Computed values

Task: estimate the r²SCAN result for S1 Sc2 Se2 (Immm).
Answer: V/N 23.3 Å^3/atom

Task: estimate the optB88-vdW result for Ge2 Si2 Ta1 Ti1 (F222).
Answer: E_f -0.25 eV per atom

Q: What does GGA-PBEsol give for CuCr5Se8 (F-43m) (+1.2% biaxial strain in the (001) plane)?
A: The V/N is 19.8 Å^3/atom.

Task: estimate the r²SCAN result for Al1 Au2 B1 O4 (I-4).
Answer: calculated bandgap 0.00 eV

Task: estimate the SevenNet-0 (machine-learned potential) result for AlPO4 (aluminum phosphate) (P21).
Answer: relative total energy (P6422 phase taken as zero) -10.13 meV atom⁻¹

Task: estimate the GGA-PBEsol result for Ge1 O6 Pb1 Te1 (P312).
Answer: minimum optical phonon frequency ω_min at the Γ point (imaginary modes negative) 79.76 1/cm, average electronic part of the relative permittivity 4.510, directionally averaged long-wavelength refractive index 2.124 and birefringence Δn (ne − no) -0.017

Q: What does HSE give for GaAl5P5As (P3m1) (-1.2% biaxial strain in the (0001) plane)?
A: The calculated bandgap is 1.82 eV.

Task: estimate the LDA result for Al2 Ir2 Mn1 Ni1 Zr2 (P-4m2).
Answer: density of states within about 0.2 eV of the Fermi energy 0.540 states/eV per atom

Task: estimate the GGA-PBEsol result for La2 Os1 Rh1 Si4 (Amm2).
Answer: density of states within about 0.2 eV of the Fermi energy 0.454 states/eV per atom

Q: What does HSE give for Al4 As2 Ga1 Sb3 (I-4m2) ((001) in-plane biaxial strain of -1%)?
A: The (001) out-of-plane strain is 0.918 %.

Q: What does LDA give for Cd1 Li2 Sn1 (F-43m)?
A: The E_f is -0.39 eV per atom.

Task: estimate the MACE-MPA-0 (machine-learned potential) result for IrCoCu2Al6 (P3m1) (+4.5% shear strain between [0001] and [1-100]).
Answer: E_strained − E_unstrained 6.799 meV atom⁻¹ and τ 3.236 GPa

Q: What does MACE-MPA-0 (machine-learned potential) give for Cu1 Pd12 Sn3 (P4/mmm)?
A: The E_f is -0.39 eV per atom.

Q: What does GGA-PBEsol give for Al6 Co1 Ga2 (P-62m)?
A: The minimum optical phonon frequency ω_min at the Γ point (imaginary modes negative) is 95.99 1/cm.

Q: What does r²SCAN give for Ge3 Ni1 Pt2 Zr3 (P3m1)?
A: The directional harmonic mean hole mass ⟨1/mh*⟩⁻¹ is 0.480 m_0.

Task: estimate the GGA-PBEsol result for Cd1 Mg6 Si1 Zn4 (Cmmm) (remark: doubtful).
Answer: density of states within about 0.4 eV of the Fermi energy 0.318 states/eV per atom